formula, space group, system, theory, remark, result
BiCuSeO, #129, "Co dopant on a Cu site (CoCu), site fraction 1/8", HSE06 hybrid DFT, -, calculated gap between filled and empty levels 0.508 eV; net spin moment of the cell 2.003 μB; largest spin moment on one atom 1.921 μB
FeSi-type RuSi, #198, "neutral vacant Ru site (VRu), cell size N_atoms = 32", PW91, -, calculated gap between filled and empty levels 0.000 eV
GaAl2As2Sb, #156, -, DFT (PBEsol), -, calculated gap between filled and empty levels 0.000 eV
trigonal Se, -, "P substitutional (PSe), site fraction 1/27", PBE+D3(BJ), -, calculated gap between filled and empty levels 0.000 eV
SnPb5S4Se2, #10, -, DFT (PBEsol), -, calculated gap between filled and empty levels 0.000 eV
InGa3Sb3As, Amm2, "neutral Ga vacancy (next to 2 As and 2 Sb), 32-atom cell", r²SCAN+D3(BJ)-ATM, -, calculated gap between filled and empty levels 0.000 eV
Ge5Si7, #156, "neutral vacant Ge site (VGe) (site 1 of 5), cell size N_atoms = 36", HSE06 hybrid DFT, "doubtful: the moment doesn't fit the electron count, so bands are partly filled on this k-mesh", calculated gap between filled and empty levels 0.000 eV; net spin moment of the cell 0.988 μB; largest spin moment on one atom 0.152 μB
zinc-blende GaAs, F-43m, "neutral As-on-Ga antisite, 32-atom cell", DFT (PBEsol), -, calculated gap between filled and empty levels 0.162 eV
InAlN2, #160, "Pb dopant on an Al site (PbAl), site fraction 1/7", PBE+D3(BJ), -, calculated gap between filled and empty levels 0.000 eV
ZrO2, P42/nmc, "N substituting for O, 12.5% N", HSE06@PBE, -, calculated gap between filled and empty levels 2.059 eV; net spin moment of the cell 1 μB; largest spin moment on one atom 0.270 μB
ScPb2TaO6, #38, "Cu dopant on a Pb site (CuPb), site fraction 1/8", r²SCANh, -, calculated gap between filled and empty levels 2.363 eV; net spin moment of the cell 1 μB; largest spin moment on one atom 0.686 μB
CdHg5S5Se, #156, "Bi dopant on a S site (BiS) (site 2 of 5), 20% Bi doping", DFT (PBE), -, calculated gap between filled and empty levels 0.000 eV
C, -, "B substitutional (BC) in a sheet, +2% in-plane biaxial strain, 12.5% B doping", HSE06 hybrid DFT, -, calculated gap between filled and empty levels 0.000 eV
In2GaSb3, #8, "Cd dopant on a Ga site (CdGa), site fraction 1/5", DFT (PBEsol), -, calculated gap between filled and empty levels 0.000 eV
W3MoS7Se, #156, "Sb dopant on a S site (SbS) (site 3 of 7), 14.3% Sb doping", PBE+D3(BJ), -, calculated gap between filled and empty levels 0.000 eV
Cd2HgS2Se, P3m1, "neutral Hg-on-Cd antisite (next to 3 S and 1 Se), 24-atom cell", DFT (PBEsol), -, calculated gap between filled and empty levels 0.188 eV
cuprite (Cu2O), -, "F dopant on an O site (FO), site fraction 1/8", PBE+D3(BJ), -, calculated gap between filled and empty levels 0.000 eV
zinc-blende InSb, -, "Ge dopant on a Sb site (GeSb), site fraction 1/16", DFT (PBE), -, calculated gap between filled and empty levels 0.000 eV
Li2MgMn3O8, #166, "neutral vacant Mn site (VMn), cell size N_atoms = 28", DFT (PBE), -, calculated gap between filled and empty levels 0.000 eV
Al2B3As5, #8, "C dopant on an As site (CAs) (site 4 of 5), site fraction 1/15", DFT-LDA, -, calculated gap between filled and empty levels 0.000 eV
tetragonal scheelite BiVO4, #88, "Cl dopant on an O site (Cl_{O}), 6.25% Cl doping", PBE0, -, calculated gap between filled and empty levels 3.305 eV; net spin moment of the cell 1 μB
zinc-blende CdTe, F-43m, "Bi substituting for Te, 1 in 16", PBE0, "doubtful: the step to a band edge, which was taken from another method's bands, may not hold here", calculated gap between filled and empty levels 0.715 eV
In4Se3S, #156, "Bi dopant on a Se site (BiSe) (site 2 of 3), 8.33% Bi doping", DFT-LDA, "doubtful: the moment doesn't fit the electron count, so bands are partly filled on this k-mesh", calculated gap between filled and empty levels 0.000 eV
shandite-type Pd3Pb2S2, -, "As dopant on a Pb site (AsPb) (6-fold site), 25% As doping", DFT (PBE), -, calculated gap between filled and empty levels 0.000 eV